Calculated properties

At the LAK on r2SCAN geometries level, an O atom (bonded to 2 In, 1 Ga and 1 Zn; 2.69 Å from the defect) at an O vacancy holding two H (charge +2; as one H on metal and a hydroxyl; the missing O was bonded to 2 In, 1 Ga and 1 Zn; nearest metals Ga at 1.9 Å, In at 2.2 Å, In at 2.6 Å, Zn at 2.6 Å and Zn at 3.5 Å) in amorphous InGaZnO4 of low density (4.75 g/cm³) (remark: such values missed their lab check; a learned potential made the glass; the sign means little, as η is near 1) shows a C_Q (e²qQ/h) of ¹⁷O of -3.04 MHz.